Simulation summary

ordered In₀.₇₅Ga₀.₂₅Se, 2D form
functional: r2SCAN+D4
computed band gap: 2.13 eV

InGaBAs₃ [P3m1], tin atom occupying an arsenic lattice site (Sn_As) (next to 3 B and 1 Ga), 1 out of 12
functional: DFT-PBEsol
remark: doubtful: it includes the strain energy of another functional's geometry
ΔE_sub: -0.07 eV

W₂MoN₃ [R32], neutral boron interstitial (Bᵢ), 24-atom supercell, referenced to the pure elements
functional: PET-MAD-S 1.6 (machine-learned potential)
E_form: 3.09 eV

L12 TaCo3 [Pm-3m], (111) surface, 4.2 Å film
functional: PET-MAD-S 1.6 (machine-learned potential)
surface energy per unit area: 2.92 J/m2

D023 ZrAl₃ [I4/mmm], mercury atom occupying an aluminum lattice site (Hg_Al) (site 3 of 3), 4.17% Hg doping
functional: DFT-PBEsol
N(E) within ~0.4 eV of EF: 0.272 states/eV per atom

ordered Hf₀.₅Ti₀.₅Si, (100) thin film, film thickness ~7 Å, plane indexed on the ordered lattice, W replacing the outermost Ti atoms
functional: DFT-PBE
WF: 4.10 eV

RbAg₄In₆ [P6̄m2], mercury atom occupying a silver lattice site (Hg_Ag) (9-fold site), 25% Hg doping
functional: DFT-r2SCAN
N(E) within ~0.4 eV of EF: 0.331 states/eV per atom

MnCoFe₅Ni [P4/mmm]
functional: DFT-PBE
ΔHf: 0.05 eV/atom

GaAl3B2As6 [Cm]
functional: WC
hole eff. mass (directional harmonic avg.): 0.196 m0

BiSbTe₃ [C2/m], 2D form, 1L nanosheet
functional: PBE+D3(BJ)
conduction band minimum below the vacuum level: 4.23 eV

ordered Sn₀.₅Si₀.₅O₂ [P2]
functional: SevenNet-0+D3(BJ) (machine-learned potential)
G_VRH: 13.49 GPa
Young's modulus E in the Hill approximation: 34.15 GPa
highest zone-center phonon frequency of the computed cell: 1036 cm-1
Voigt-Reuss-Hill Poisson ratio ν_VRH: 0.266
longitudinal wave velocity of the polycrystalline aggregate: 3.273 km s⁻¹
shear sound speed (polycrystalline): 1.848 km s⁻¹

WMoS3Se [Cm], sheet, 2 layers
functional: DFT-PBE
hole eff. mass (directional harmonic avg.): 1.159 m0